crystal & symmetry & system & method & remark & result \\
\hline
GaSc$_{16}$Ge$_7$Se$_{32}$ & P$\bar{4}$3m, cubic & - & HSEsol & - & calculated VBM–CBM gap 0.00 eV \\
AlBe$_2$Ru$_2$ & P4/mbm, tetragonal & - & r2SCAN meta-GGA & - & highest magnetic moment on any atom 0.38 μ_B; spontaneous magnetization 0.00 T; Fermi-level spin polarization magnitude 0.00 %; energy gain of the FM state over the most stable alternative spin configuration -11 meV per magnetic atom \\
InBi$_2$O$_4$F & C2/m, monoclinic & - & r2SCAN meta-GGA & - & magnetic moment 0.00 Bohr magnetons per atom \\
AcGe2 & I41/amd & (107) surface & r2SCAN meta-GGA & - & work function 3.65 eV \\
(110)-oriented NiMgGe$_2$O$_6$ surface & C2/c, monoclinic & - & r²SCAN+U & - & ionization potential (IP) 7.03 eV \\
RuSi$_{15}$N$_{32}$ & R$\bar{3}$, rhombohedral & - & r2SCAN meta-GGA & - & incompressibility 345 GPa \\
B4C & Cm & (10-1) surface & r²SCAN+rVV10 & may be polar & surface energy per unit area 3.73 J/m2 \\
(110)-oriented K$_2$Cs surface & Fd$\bar{3}$m, cubic & - & RPBE & - & surface energy per unit area 0.08 J/m2 \\